Simulation summary

formula  system  theory  remark  E(+4/+3) − EV, with EV of amorphous InGaZnO₄ [eV]
missing O atom with N added, near the boundary of amorphous SiO₂ on amorphous InGaZnO₄  1.3 Å from interface 1 on the amorphous InGaZnO₄ side  HISS  one site in one model; the passivant doesn't stay bonded at the defect; includes a wider rearrangement of the stack; an unsure charge correction; the same calculation in HSE06 missed its lab check  1.87
V_O + 2 H near the a-Al₂O₃/a-InGaZnO₄ interface  1.2 Å from interface 1 on the amorphous Al₂O₃ side  HISS  one site in one model; one charge is only metastable; the passivant doesn't stay bonded at the defect; includes a wider rearrangement of the stack; an unsure charge correction; its depth differs with its charge; the same calculation in HSE06 missed its lab check  4.13